When O7TaV3 [P1] is calculated with r2SCAN+U, the crystallographic density Dx is 6.20 g/cm³ and the formation energy ΔEcp relative to the most competing phases is 27 meV/atom.
We ran r2SCAN+rVV10 on a (3-1-21) slab of I6Te7Tl2W3 [P31m] (remark: perhaps lowered by a distortion) and found that its surface energy is 0.18 J/m².
When the (10-12) surface of BaAs2O6 [P63/mcm] is calculated with DFT-r2SCAN, the ionization energy is 6.97 eV.
We ran r2SCAN+rVV10 on BiInSn [P63/mmc] and found that its modulus of elasticity in shear is 8 GPa and its Young's modulus is 23 GPa.
We ran r2SCAN+U on Fe3Ge2O8 [C2/m] (temperature: 300) and found that its four-phonon contribution to the total scattering rate of heat-carrying phonons at 300 K (BTE, r2SCAN+U) is 10.0 % and its mean free path at which the normalized cumulative κph reaches 0.5 at 300 K in r²SCAN+U BTE calculations is 15.8 nm.
We ran DFT-HSE06 on HfO2S2Zr [P4mm] (wavelength: 193) and found that its n(193 nm, HSE06) is 2.80 and its double refraction at 193 nm calculated from HSE06 hybrid-functional bands is 0.168.
When BaTi2O3F4 [Fmm2] is calculated with r2SCANh, the calculated minimum direct energy gap is 4.79 eV, the calculated energy gap including spin-orbit interaction is 4.59 eV, the crystallographic density Dx is 4.01 g/cm³ and the formation energy ΔEcp relative to the most competing phases is 104 meV/atom.
We ran r2SCAN+U on FeNbO4 (iron(III) niobate) [P-421m] and found that its enthalpy of formation is -2.45 eV atom⁻¹.